Simulation summary

Q: What does LAK ΔSCF on r²SCAN geometries give for a Ti atom (bonded to 5 N at 1.99 to 2.16 Å and 1 F at 2.25 Å; bonded to the added F; in the electrode's outer plane against the amorphous HfO2) at F on O's site (2.1 Å into the amorphous HfO2 from the electrode's outer plane) in a stack of TiN(001)/a-HfO2/a-SiO2/TiN(001) with 1.7 nm⁻² of excess O (remark: atoms' shifts narrowly missed their lab check; one small model of the interface; the stack has a lower, rebuilt form)?
A: The core-level Ti 2p3/2 binding energy (from the Fermi level, calibrated to one measured line) is 455.09 eV and the core-level Ti 2p binding-energy shift (relative to the mean line inside the electrode without the defect) is 0.09 eV.

Task: estimate the PBEsol ΔSCF on r²SCAN+rVV10 geometries result for a Ti atom (bonded to 4 N, and to 2 O of the surface) of intact adsorbed Ti(NMe2)4 on bare, unpassivated (-111) surface of the monoclinic polymorph of ZrO2 (adsorbate coverage of 0.75 per nm²) (remark: its lab check passed, but had no case like this; its calibration, in a metal, may not carry over; less sure for a transition metal in a compound).
Answer: core-level Ti 2p3/2 binding energy (from the vacuum level of the adsorbate-free surface, calibrated to one measured line) 461.13 eV

Q: What does HSE06 ΔSCF on r²SCAN+rVV10 geometries give for a Ti atom (in C4H13N2OTi; bonded to O and 2 N, and to O of the surface) of the adsorbed product of the step O-Ti(NMe2)3* + OH → O-Ti(NMe2)2(OH)* + NMe2 (earlier: Ti(NMe2)4 binds at O-H and loses NMe2 as HNMe2) on hydroxylated anatase TiO2(001) slab with 4.7 terminally bound OH per nm² of surface (adsorbate coverage of 0.78 per nm²) (remark: its lab check passed, but had no case like this; the real surface's full reconstruction is left out; its calibration, in a metal, may not carry over; the product may have lower forms; less sure for a transition metal in a compound)?
A: The core-level Ti 2p3/2 binding energy (from the vacuum level of the adsorbate-free surface, calibrated to one measured line) is 461.46 eV.

Q: What does PBEsol ΔSCF on r²SCAN+rVV10 geometries give for a surface Ti atom (bonded to 5 N, and to C of the adsorbate; 0.1 Å below the adsorbate-free surface's top heavy atom) beside intact adsorbed CF2 on clean TiN(100) (adsorbate coverage of 0.86 per nm²) (remark: its lab check passed, but had no case like this; its calibration, in a metal, may not carry over)?
A: The core-level Ti 2p3/2 binding energy (from the Fermi level, calibrated to one measured line) is 454.79 eV.

Task: estimate the r²SCAN ΔSCF result for a Ti atom (bonded to 1 C at 2.15 Å, 2 O at 2.22 to 2.28 Å and 2 Al at 2.93 to 3.14 Å; bonded to the added O; in the electrode's outer plane) at interstitial O (1.2 Å outside the electrode's outer plane) in a stack of amorphous HfO2 between Ti3AlC(001) electrodes (remark: atoms' shifts narrowly missed their lab check; one small model of the interface; includes a wider rearrangement of the stack; the stack's own moments are left out).
Answer: core-level Ti 2p3/2 binding energy (from the Fermi level, calibrated to one measured line) 454.57 eV and core-level Ti 2p binding-energy shift (relative to the mean line inside the electrode without the defect) 0.35 eV

Task: estimate the RPBE ΔSCF on r²SCAN+rVV10 geometries result for a surface Ti atom (bonded to 7 Si, and to O of the adsorbate; 0.1 Å below the adsorbate-free surface's top heavy atom) beside reacted W(CO)6 (split into C6O5W (on Si and Ti) and O (on Si and Ti)) on bare (001) surface of C54-TiSi2 (adsorbate coverage of 0.64 per nm²) (remark: its lab check passed, but had no case like this; the thin slab distorts; the surface is metastable, as it has a lower form; its calibration, in a metal, may not carry over; other products may be lower).
Answer: core-level Ti 2p3/2 binding energy (from the Fermi level, calibrated to one measured line) 453.84 eV

Q: What does r²SCAN ΔSCF on r²SCAN+rVV10 geometries give for a surface Ti atom (bonded to H and 9 Ti; 0.1 Å below the adsorbate-free surface's top heavy atom) beside reacted EtOH (split into C2H5O (on Ti) and H (on Ti)) on clean Ti(0001) (adsorbate coverage of 0.84 per nm²) (remark: its lab check passed, but had no case like this; other products may be lower)?
A: The core-level Ti 2p3/2 binding energy (from the Fermi level, calibrated to one measured line) is 453.60 eV, the core-level Ti 2p3/2 binding-energy shift (relative to the substrate's own line) is -0.12 eV, the initial-state part of the Ti 2p3/2 shift (relative to the substrate's own line) is -0.03 eV and the final-state (screening) part of the Ti 2p3/2 shift (relative to the substrate's own line) is -0.09 eV.

Task: estimate the RPBE ΔSCF on r²SCAN+rVV10 geometries result for a Ti atom (in ClTi; bonded to Cl, and to 4 W of the surface) of the adsorbed product of the step TiCl2* → TiCl* + Cl* (earlier: TiCl4 dissociates at its bond to Cl, then the fragment gives Cl to the face) on clean W(110) (adsorbate coverage of 0.88 per nm²) (remark: its lab check passed, but had no case like this; its calibration, in a metal, may not carry over; the product may have lower forms; less sure for a transition metal in a compound).
Answer: core-level Ti 2p3/2 binding energy (from the Fermi level, calibrated to one measured line) 453.87 eV

Task: estimate the r²SCAN ΔSCF on r²SCAN+rVV10 geometries result for a Ti atom (in I2Ti; bonded to 2 I, and to 2 O of the surface) of the adsorbed product of the step O-H* + O-TiI3* → (O)2TiI2* + HI (earlier: TiI4 binds at O-H and loses I as HI) on OH-terminated amorphous SiO2 (4.1 OH nm⁻²) (adsorbate coverage of 0.69 per nm²) (remark: its lab check passed, but had no case like this; one small patch, and a learned potential made the glass; the surface is metastable, as it has a lower form; its calibration, in a metal, may not carry over; the product may have lower forms; less sure for a transition metal in a compound).
Answer: core-level Ti 2p3/2 binding energy (from the vacuum level of the adsorbate-free surface, calibrated to one measured line) 463.37 eV

Task: estimate the PBEsol ΔSCF on r²SCAN+rVV10 geometries result for a Ti atom (in C6H18N3Ti; bonded to 3 N, and to F of the surface) of reacted Ti(NMe2)4 (split into C6H18FN3Ti (with F from the slab, with no bond to the surface) and C2H6N (on Si)) on (2×1)-reconstructed Si(100) surface with each dimer atom capped by one F (adsorbate coverage of 0.85 per nm²) (remark: its lab check passed, but had no case like this; its calibration, in a metal, may not carry over; other products may be lower; less sure for a transition metal in a compound).
Answer: core-level Ti 2p3/2 binding energy (from the vacuum level of the adsorbate-free surface, calibrated to one measured line) 461.45 eV

Task: estimate the PBEsol ΔSCF on r²SCAN geometries result for a Ti atom (bonded to 5 N at 2.05 to 2.19 Å and 1 O at 2.17 Å; bonded to the added O; 4.2 Å into the electrode from the electrode's outer plane) at O on N's site (4.2 Å into the electrode from the electrode's outer plane) in a stack of metal-insulator-metal stack (amorphous SiO2, TiN(001) electrodes, O excess of 1.7 atoms/nm²) (remark: atoms' shifts narrowly missed their lab check; one small model of the interface).
Answer: core-level Ti 2p3/2 binding energy (from the Fermi level, calibrated to one measured line) 455.44 eV, core-level Ti 2p binding-energy shift (relative to the mean line inside the electrode without the defect) -0.11 eV, initial-state part of the Ti 2p shift (relative to the mean line inside the electrode without the defect) -0.03 eV and final-state (screening) part of the Ti 2p shift (relative to the mean line inside the electrode without the defect) -0.08 eV

Q: What does LAK ΔSCF on r²SCAN geometries give for a Ti atom (bonded to 1 O at 1.97 Å and 5 N at 2.05 to 2.21 Å; bonded to the added O; in the electrode's outer plane) at interstitial O (1.9 Å into the amorphous Al2O3 from the electrode's outer plane) in a stack of amorphous Al2O3 capacitor with TiN(001) electrodes (remark: atoms' shifts narrowly missed their lab check; one small model of the interface; the stack has a lower, rebuilt form; includes a wider rearrangement of the stack)?
A: The core-level Ti 2p3/2 binding energy (from the Fermi level, calibrated to one measured line) is 455.28 eV and the core-level Ti 2p binding-energy shift (relative to the mean line inside the electrode without the defect) is 0.23 eV.